First-principles data

Formula  Method  log10 k_f(200 °C) in s⁻¹  log10 k_f(300 °C) in s⁻¹  log10 k_f(400 °C) in s⁻¹  log10 of the reverse rate constant in s⁻¹ at 300 °C, per site at unit coverages
the reaction CH3O* → CH3* + O* on Si-terminated NiSi2(111)  harmonic transition-state theory on RPBE//rev-vdW-DF2  -10.4  -6.2  -3.2  -9.1